Compound & System & Functional & Remark & ⁶⁷Zn NQCC (C_Q) [MHz] & EFG asymmetry parameter η \\
\hline
a-InGaZnO4 (low density, 4.75 g/cc) & Zn atom (bonded to 4 O; to 3 O without the defect; 2.55 Å from the defect) at interstitial H (charge -1; as a hydroxyl; nearest metals Ga at 2.4 Å, Zn at 2.6 Å, In at 2.8 Å, Zn at 3.3 Å and Zn at 3.4 Å) & r2SCAN & such values missed their lab check; a learned potential made the glass; metals trap two of the electrons, and in HSE06 such forms are almost never as stable as charge +1; includes a lasting rearrangement of the glass & -39.5 & 0.41 \\